Simulation summary

Crystal & Method & d$_{reactant}$(N-I), leaving ligand [Å] & Total WMBO to the leaving ligand & Relaxed bond force constant k$_{relaxed}$ for the bond that dissociates [N/m] & Atoms-in-molecules (AIM) charge on the leaving ligand in the reactant [e] & D$_e$ (frozen fragment geometries) [kJ mol⁻¹] \\
\hline
the gas-phase reaction NI → N + I & PBE0-D3(BJ) & 1.953 & 1.49 & 305 & 0.42 & 210 \\